[optB88-vdW//rev-vdW-DF2] the reaction HI* → H* + I* on Rh(111) precovered with 9.9 CO per nm², 1.01 nm² cell (remark: the same calculation in rev-vdW-DF2 missed its lab check on clean surfaces' barriers): activation energy of the reverse reaction from the separately adsorbed products = 1.58 eV
[r2SCAN+rVV10//rev-vdW-DF2] HCOOH(a) → CHOH(a) + O(a) on Ru(0001) precovered with 2.9 trimethylenemethane/nm², 1.02 nm² cell, tmm: trimethylenemethane (remark: the same calculation in rev-vdW-DF2 missed its lab check on clean surfaces' barriers; an adsorbed state may be short-lived; the barrier may be too high, as the path starts above the reactants' lowest state): activation energy of the reverse reaction from the separately adsorbed products = 1.44 eV
[RPBE//rev-vdW-DF2] Si3H8(ads) → SiH3SiH2(ads) + SiH3(ads) on CoSi2(111) (Si termination, Co precoverage 5.4 nm⁻²), 1.12 nm² of surface per periodic cell (remark: the program warned about an electronic state; the path may rise further; only an estimate, as no saddle converged): activation energy of the reverse reaction from the separately adsorbed products = 2.68 eV, E_TS relative to the gas-phase reactant = -1.38 eV
[RPBE//rev-vdW-DF2] reaction SiH2Cl2* → SiHCl2* + H* on Si-terminated Mo3Si(110) precovered with 3.0 CO per nm², 1.35 nm² of surface per periodic cell: activation energy of the reverse reaction from the separately adsorbed products = 0.00 eV, E_TS relative to the gas-phase reactant = -0.45 eV, ΔΔE_TS (covered − clean, each vs. gas phase) = 0.17 eV
[RPBE//rev-vdW-DF2] AlH(CH3)2* dissociation to AlH(CH3)* + CH3* on Ni-precovered NiAl(110) (Al/Ni termination, 22.4 Ni adatoms nm⁻²), 0.94 nm² of surface per periodic cell (remark: an adsorbed state may be short-lived; the surface itself rearranges; the program warned about an electronic state; the layer rearranges into a lower form than its reference): activation energy of the reverse reaction from the separately adsorbed products = 0.78 eV
[rev-vdW-DF2] elementary step SiH4(ads) + Cl(ads) → SiH3(ads) + HCl(ads) on Si-terminated TaSi2(10-12) at a precoverage of 9.2 Cl nm⁻², 1.53 nm² of surface per periodic cell (remark: this method missed its lab check on clean surfaces' barriers; the surface itself rearranges; the layer rearranges into a higher form than its reference, and a lower one may exist; the layer has a lower arrangement that the search missed; the barrier may be too high, as the path starts above the reactants' lowest state; may include a further rebuilding of the surface; the layer is metastable; only an estimate, as no saddle converged): activation energy of the reverse reaction from the separately adsorbed products = 2.83 eV
[rev-vdW-DF2] reaction H2* → 2 H* on Ru/Si-terminated CsCl-type RuSi(110) precovered with 14.4 Si per nm², 0.97 nm² of surface per periodic cell (remark: this method missed its lab check on clean surfaces' barriers; the surface itself rearranges): activation energy of the reverse reaction from the separately adsorbed products = 1.32 eV
[rev-vdW-DF2] bond-breaking step CH3CH2I* → CH3CHI* + hydrogen adatom on molybdenum (110) with a preadsorbed CO density of 10.7 nm⁻², 1.12 nm² of surface per periodic cell (remark: this method missed its lab check on clean surfaces' barriers; the layer rearranges into a higher form than its reference, and a lower one may exist; an adsorbed state may be short-lived): activation energy of the reverse reaction from the separately adsorbed products = 0.64 eV
[rev-vdW-DF2] the reaction SiH2I2* → SiH2I* + I* on Si-terminated IrSi(011) (axes b < a < c) precovered with 8.9 Cl per nm², 1.57 nm² cell (remark: this method missed its lab check on clean surfaces' barriers; DFT didn't follow the whole path): activation energy of the reverse reaction from the separately adsorbed products = 2.03 eV
[RPBE//rev-vdW-DF2] reaction Si2H6* → 2 SiH3* on Si-terminated tetragonal WSi2(112) precovered with 14.5 Si per nm², 1.24 nm² of surface per periodic cell (remark: the surface itself rearranges; the layer rearranges into a lower form than its reference; the search may have missed a lower arrangement of the layer): activation energy of the reverse reaction from the separately adsorbed products = 2.82 eV
[optB88-vdW//rev-vdW-DF2] cleavage of SiH2I2* into SiH2I* and I* on NiSi(111) with Ni/Si termination and 5.2 preadsorbed I per nm², 1.16 nm² of surface per periodic cell (remark: the same calculation in rev-vdW-DF2 missed its lab check on clean surfaces' barriers; the layer rearranges into a higher form than its reference, and a lower one may exist; an adsorbed state may be short-lived; the surface itself rearranges): activation energy of the reverse reaction from the separately adsorbed products = 1.22 eV
[optB88-vdW//rev-vdW-DF2] reaction SiH3CH3* → SiH2CH3* + H* on Co/Si-terminated CoSi(100) precovered with 1.9 (Cp) per nm², 1.56 nm² of surface per periodic cell (remark: the same calculation in rev-vdW-DF2 missed its lab check on clean surfaces' barriers): activation energy of the reverse reaction from the separately adsorbed products = 0.47 eV, E_TS relative to the gas-phase reactant = -0.96 eV
[rev-vdW-DF2] reaction SiH4* + Cl* → SiH3* + HCl* on Si-terminated PtSi(011) (axes b < a < c) precovered with 6.3 Cl per nm², 1.58 nm² of surface per periodic cell (remark: this method missed its lab check on clean surfaces' barriers; the surface itself rearranges; only an estimate, as no saddle converged): activation energy of the reverse reaction from the separately adsorbed products = 0.80 eV
[rev-vdW-DF2] dissociation of adsorbed CH2CHCH into CHCHCH* and H* on Ni-terminated δ-Ni2Si(100) (lattice parameters b < a < c) bearing 15.3 Si atoms per nm², 1.05 nm² of surface per periodic cell (remark: this method missed its lab check on clean surfaces' barriers): activation energy of the reverse reaction from the separately adsorbed products = 1.36 eV, ΔΔE_TS (covered − clean, each vs. gas phase) = 0.58 eV
[rev-vdW-DF2] reaction SiH3Cl* → SiH3* + Cl* on Si-terminated NbSi2(10-12) precovered with 7.8 CH3O per nm², 1.53 nm² of surface per periodic cell (remark: this method missed its lab check on clean surfaces' barriers; the surface itself rearranges; the layer rearranges into a higher form than its reference, and a lower one may exist; the saddle has no imaginary mode on a rigid slab; the barrier may be too low, as DFT didn't follow the whole path): activation energy of the reverse reaction from the separately adsorbed products = 1.43 eV
[r2SCAN+rVV10//rev-vdW-DF2] surface reaction SiH2Cl2* → SiHCl2* + H* over MnP-structured RhSi(011), Si-terminated, axes b < a < c, with a preadsorbed Cl density of 8.8 per nm², 1.58 nm² of surface per periodic cell (remark: the same calculation in rev-vdW-DF2 missed its lab check on clean surfaces' barriers; the layer rearranges into a higher form than its reference, and a lower one may exist; an adsorbed state may be short-lived): activation energy of the reverse reaction from the separately adsorbed products = 1.40 eV